gas-phase dissociation RuCpEt(CO)2⁻ → RuCp(CO)2⁻ + C2H5
functional: ωB97M-V//ωB97X-D3(BJ)
remark: not checked against measurements
ΔE of dissociation at 0 K: 0.57 eV

vacancy-compensated Gd-doped Pca2₁ Hf₀.₅Zr₀.₅O₂, Gd on 12.5% of cation sites and vacancies on 3.12% of O sites, (001) film, εxx = εyy = +2%, single SQS cell (Hf₁₄Zr₁₄Gd₄O₆₂)
functional: r2SCAN+rVV10
theoretical density: 7.918 g/cm³
effective polar phonon frequency: 271 1/cm

the first intermediate in the aqueous cleavage of the Si-Si bond of SiF-Si across the dimer of a nine-atom cage cut from Si(100) and capped with H (a cluster model of silicon) by HF, 3 further explicit waters, etchant at 1 mol/L, associative path; at this point: adduct
functional: B3LYP-D4/C-PCM
silicon–silicon separation along the bond to the leaving group: 2.382 Å

dissociation of adsorbed SiClI₂ into SiClI* and I* on Si-terminated NbSi₂(10-12)
functional: RPBE//rev-vdW-DF2
remark: not checked against measurements
reaction energy relative to isolated adsorbed species, without coadsorbate interactions: -0.45 eV

α-cristobalite SiO2(101) with 4.9 single silanols per nm², O atom (in C4H8O; bonded to C, and to Si of the surface) of reacted butanal (turned into C4H9O2 (with OH from the slab, on Si)), coverage 0.61 per nm²
functional: PBEsol ΔSCF on r2SCAN+rVV10 geometries
remark: its lab check passed, but had no case like this; other products may be lower
O 1s BE (vs. E_vac of the adsorbate-free surface, one-point calibration to experiment): 537.81 eV
ΔEB(O 1s) relative to the substrate line: -0.13 eV

clean Mo(110), reaction Mo(MeCp)(CO)2(NO) → O* + C8H7MoNO2* (Mo(MeCp)(CO)2(NO) = dicarbonyl(methylcyclopentadienyl)(nitrosyl)molybdenum), lateral cell area: 1.12 nm²
functional: r2SCAN+rVV10
remark: this method missed its lab check on barriers
transition-state energy relative to the separated reactants: -6.78 eV

symmetric Σ25 (534) [11-2] tilt boundary in bcc tantalum
functional: PBEsol
remark: the same calculation in r2SCAN missed its lab check
excess energy of the grain boundary per unit area: 1.296 J/m^2

4H-SiC, Ta_C, 4H, C(k) site, q = +1, off-center Ta, no phonon-carrier scattering, n_def = 1×10²⁰ cm⁻³
functional: HSE06 (partly with r2SCAN force constants) + T-matrix and Boltzmann transport
remark: the same calculation in r2SCAN missed its lab check on dopants that give free carriers; the defect's scattering is probably a little low; from a small supercell, whose images affect the defect strongly
lattice thermal conductivity perpendicular to the c axis at 300 K: 107 W m⁻¹ K⁻¹
κL ∥ c at 300 K: 98.6 W m⁻¹ K⁻¹

ZnO (space group P63mc) doped with 2.6×10²¹ cm⁻³ H (6.25% of the O sublattice), regular array of uncharged dopant atoms, r2SCAN-optimized cell of the undoped host, site point group 3m, spin-orbit effects omitted
functional: LAK on r2SCAN geometries
remark: the same calculation in HSE06 missed its lab check; another form is close in energy, and other methods may prefer it; the mass is rough, as the band is strongly mixed
optical effective mass of electrons m*_opt: 1.15 mₑ
ħω_p: 1.78 eV

wurtzite Al₀.₆₇Sc₀.₃₃N doped with 8.33% La on the cation sites, fully relaxed, single Al₂₈Sc₁₆La₄N₄₈ SQS, single domain
functional: LDA
remark: the same calculation in r2SCAN+rVV10 missed its lab check
piezoelectric coefficient d33: 25.7 pm/V
piezoelectric coefficient d31: -10.0 pm/V
piezoelectric coefficient d15: -5.8 pm/V
d33,f (clamped film, along c): 13.09 pm/V

C on the Si site at the (111) twin boundary in MnP-type NiSi, lowest-energy site, one solute atom per 1.14 nm²
functional: r2SCAN
d_min(C-Si) at the C solute: 1.90 Å
d_min(C-Ni) at the C solute: 2.04 Å
Bader charge on the C solute atom: -1.41 e
Voronoi atomic volume of segregated C: 10.0 Å³

transition state for gas-phase ligand exchange between Ir(CH₂CHCH₂)(CO)₃ and BH₃ to give IrH(CO)₃ and BH₂CH₂CHCH₂, via the spin-singlet route
functional: ωB97X-D3(BJ)
length of the Ir-C bond being cleaved: 2.16 Å
Mayer bond order of the breaking Ir–C bond: 0.78
length of the B-H bond being cleaved: 1.22 Å
Mayer bond order of the breaking B–H bond: 0.94
Ir-H distance (forming bond): 2.33 Å
Mayer bond order of the forming Ir-H bond: 0.00

bare Ru(0001), Cl atom (in Cl4W; bonded to W) of the adsorbed product of the step WCl5 → WCl4* + Cl*, coverage 0.99 per nm²
functional: PBEsol ΔSCF on r2SCAN+rVV10 geometries
remark: its lab check passed, but had no case like this; the product may have lower forms
Cl 2p3/2 XPS peak position on a Fermi-referenced binding-energy scale calibrated with one measured line: 198.20 eV

wurtzite GaN, P_N, charge +1, spin 1/2, about C1 symmetry, nucleus: N with 4 Ga at 1.92 to 1.97 Å, 3.22 Å from the atom with the most spin
functional: DD-PBE0 on HSE06 geometries
¹⁴N Fermi contact hyperfine constant: 5.31 MHz
axial part b of the ¹⁴N hyperfine interaction (A∥ = a_iso + 2b): 5.14 MHz
¹⁴N quadrupole coupling constant e²qQ/h: -0.46 MHz
net spin within the atom's Voronoi cell: 0.095 electrons

RuSi (Pm-3m), Fᵢ migration, F surrounded by 1 Si and 2 Ru at the rate-determining saddle point for three-dimensional diffusion
functional: r2SCAN
nearest F–Si separation: 1.71 Å
nearest F–Ru separation: 2.03 Å
distance from F to the nearest ideal Si lattice site: 1.35 Å
site-to-site distance d for the F jump: 0.94 Å

Si₃N₄(0001) (β phase, NH₂: 6.0 nm⁻², NH: 6.0 nm⁻²), surface N atom (bonded to 2 H and Si, and to Si of the adsorbate; donating an H bond to N; level with the adsorbate-free surface's top heavy atom) beside intact adsorbed SiCl4, adsorbate coverage of 0.67 per nm²
functional: PBEsol ΔSCF on r2SCAN+rVV10 geometries
remark: its lab check passed, but had no case like this
N 1s BE (vs. E_vac of the adsorbate-free surface, one-point calibration to experiment): 403.34 eV
ΔEB(N 1s) relative to the substrate line: 2.79 eV

amorphous 2:1:2 indium-gallium-zinc oxide, O atom (bonded to 1 Ga and 3 Zn at 1.94 to 2.07 Å), pristine, quenched model 3
functional: r2SCAN with semicore states
remark: such values missed their lab check; a learned potential made the glass
¹⁷O QCC (C_Q): -1.67 MHz

organosilicate glass (SiCOH) with two methyl groups to three Si (modelled as Si27C18O45H54), reaction Si-CH3 + HBr → Si-Br + CH4 of one molecule with one Si-CH3 bond, at one 1.85 Å bond picked for a low product, with the attacked Si bonded to 3 O and 1 C, and the leaving C to 3 H and 1 Si at angles of 111°, 111° and 111° to the bond
functional: r2SCAN+rVV10
remark: this method missed its lab check on reaction energies; the glass is a bond-switching model
reaction free energy ΔG (T = 25 °C, p = 1 bar for each gas, byproduct desorbed into the gas): -0.99 eV
reaction free energy ΔG (T = 400 °C, p = 1 bar for each gas, byproduct desorbed into the gas): -0.95 eV
reaction free energy ΔG (T = 900 °C, p = 1 bar for each gas, byproduct desorbed into the gas): -0.86 eV

tetragonal P42/nmc ZrO₂ with Y and Nb substituting 6.25% and 6.25% of the cations, respectively, lattice-matched to the polar phase's (001) plane under -2% biaxial strain, own minimum-energy orientation, cation disorder from a single Zr₂₈Y₂Nb₂O₆₄ SQS
functional: r2SCAN+rVV10
mean BEC of Y: 4.03 e
mean BEC of Zr: 5.46 e
mean BEC of Nb: 6.12 e
mean BEC of O: -2.71 e

polar orthorhombic (Pca21) HfO2 with Y on 6.25% of the cation sites and compensating vacancies on 1.56% of the O sites, (001) film at -2% biaxial strain, one quasi-random Hf30Y2O63 cell
functional: PBEsol
remark: not checked against measurements
average low-frequency dielectric constant at constant strain: 20.9
low-frequency dielectric constant along the growth direction at constant strain: 22.4
tr(ε∞)/3: 5.08
static dielectric constant along the long a axis at fixed strain: 18.5
strain-clamped static dielectric constant εbb: 22.0
κ along the polar axis c (static, fixed strain): 22.4

Cl at an interstitial site in amorphous In-Ga oxide (In:Ga = 2:1 at. ratio), EF − E_CBM = 0, Δμ = 0 with respect to ½Cl₂
functional: r2SCAN
remark: a learned potential made the glass; not checked against measurements
standard deviation of the site-dependent formation energy for the charge state q = -1: 0.26 eV

Nb₂O₅ in the amorphous state, reaction Nb-O + H2O → Nb-OH + H-O of one molecule with one Nb-O bond, a single typical 1.91 Å bond between the attacked Nb (bound to 5 O) and the leaving O (bound to 2 Nb, bond angle 151°)
functional: r2SCAN+rVV10
remark: barely checked against measurements; a learned potential made the glass; other bonds change too; probably about 0.2 eV too low, to judge by coupled cluster on molecules; the search is unsure in glasses with a metal; includes the molecule's move from another atom, where it may react more easily; the attacked bond doesn't fully break
transition-state energy above the molecule's lowest state beside the bond: 1.46 eV

gaseous ReOCl2⁺, triplet, cation of: dichlorooxorhenium
functional: PBE0-D3(BJ)//ωB97X-D3(BJ)
remark: the singlet is spin-contaminated, so the true gap may differ much; a ground state's spin is unsure
ΔE_elec(singlet − triplet): 0.13 eV

reactant complex (RC) for MoOCl₄ + Si(OH)(CH₃)(OSiH₃)₂ → MoO(OSi(CH₃)(OSiH₃)₂)Cl₃ + HCl in the gas phase, singlet; second reactant: a molecular model of a silanol beside a methyl; surface modeled: a low-k organosilicate
functional: ωB97M-V//ωB97X-D3(BJ)
remark: not checked against measurements
298 K enthalpy referenced to the isolated reactants: -70.7 kJ/mol